cubic Al1 Sb1 (F-43m), Fe interstitial (Fe$_{i}$), neutral, 2 unpaired electrons, 1e20 defects/cm³ by r²SCAN + T-matrix and Boltzmann transport (remark: this method missed its lab check; leaves out scattering by the defect's spin or reorientation) → mean defect scattering rate of 0.5 THz phonons 0.034 ns⁻¹, mean defect scattering rate of 1 THz phonons 0.81 ns⁻¹, mean defect scattering rate of 1.5 THz phonons 11 ns⁻¹, mean defect scattering rate of 2 THz phonons 31 ns⁻¹, mean defect scattering rate of 3 THz phonons 58 ns⁻¹
cubic BN, Zr atom occupying a B lattice site (Zr$_{B}$), neutral, 1 unpaired electron, 1e20 defects/cm³ by r²SCAN + T-matrix and Boltzmann transport (remark: this method missed its lab check; leaves out scattering by the defect's spin or reorientation; the force constants are rough) → mean defect scattering rate of 3 THz phonons 62 ns⁻¹, mean defect scattering rate of 4 THz phonons 560 ns⁻¹, mean defect scattering rate of 6 THz phonons 65 ns⁻¹, mean defect scattering rate of 8 THz phonons 62 ns⁻¹, mean defect scattering rate of 12 THz phonons 150 ns⁻¹, mean defect scattering rate of 16 THz phonons 150 ns⁻¹
wurtzite ZnO (P63mc), interstitial As, charge +3, no free-carrier scattering, 1e20 defects/cm³ by r²SCAN + T-matrix and Boltzmann transport (remark: this method missed its lab check on dopants that give free carriers; the defect's scattering is probably a little low; the longest shear waves are probably too slow; its structure depends on the supercell's size) → mean defect scattering rate of 0.5 THz phonons 0.18 ns⁻¹, mean defect scattering rate of 1 THz phonons 4.6 ns⁻¹
ZnInGaO4 (R3m), Nb on In's site, ordered model, charge +2, no free-carrier scattering, 1e20 defects/cm³ by r²SCAN + T-matrix and Boltzmann transport (remark: this method missed its lab check on dopants that give free carriers; the defect's scattering is probably a little low; the change in the bonds probably reaches beyond the atoms calculated; the real, disordered material conducts heat much less well) → mean defect scattering rate of 1 THz phonons 0.37 ns⁻¹, mean defect scattering rate of 1.5 THz phonons 2.6 ns⁻¹
zincblende GaAs, W atom occupying a Ga lattice site (W$_{Ga}$), neutral, 1 unpaired electron, 1e20 defects/cm³ by HSE06 (partly with r²SCAN force constants) + T-matrix and Boltzmann transport (remark: the same calculation in r2SCAN missed its lab check; leaves out scattering by the defect's spin or reorientation; from a small supercell, whose images affect the defect strongly; the force constants are rough) → mean defect scattering rate of 0.5 THz phonons 0.063 ns⁻¹, mean defect scattering rate of 1 THz phonons 1.0 ns⁻¹, mean defect scattering rate of 1.5 THz phonons 6.9 ns⁻¹, mean defect scattering rate of 2 THz phonons 42 ns⁻¹, mean defect scattering rate of 3 THz phonons 40 ns⁻¹, mean defect scattering rate of 4 THz phonons 12 ns⁻¹
3C-SiC (F-43m), Y atom occupying a Si lattice site (Y$_{Si}$), neutral, 1 unpaired electron, 1e20 defects/cm³ by r²SCAN + T-matrix and Boltzmann transport (remark: this method missed its lab check; leaves out scattering by the defect's spin or reorientation) → mean defect scattering rate of 2 THz phonons 2.0 ns⁻¹, mean defect scattering rate of 3 THz phonons 90 ns⁻¹, mean defect scattering rate of 4 THz phonons 230 ns⁻¹, mean defect scattering rate of 6 THz phonons 95 ns⁻¹, mean defect scattering rate of 8 THz phonons 100 ns⁻¹, mean defect scattering rate of 12 THz phonons 79 ns⁻¹
bixbyite In$_2$O$_3$, B atom occupying an In lattice site (B$_{In}$), C2-symmetric In site, charge +2, B relaxed off the site, no free-carrier scattering, 1e20 defects/cm³ by PBEsol (partly with r²SCAN force constants) + T-matrix and Boltzmann transport (remark: the same calculation in r2SCAN missed its lab check on dopants that give free carriers; the defect's scattering is probably a little low) → mean defect scattering rate of 0.5 THz phonons 0.16 ns⁻¹, mean defect scattering rate of 1 THz phonons 2.8 ns⁻¹, mean defect scattering rate of 1.5 THz phonons 17 ns⁻¹, mean defect scattering rate of 2 THz phonons 65 ns⁻¹, mean defect scattering rate of 3 THz phonons 120 ns⁻¹, mean defect scattering rate of 4 THz phonons 120 ns⁻¹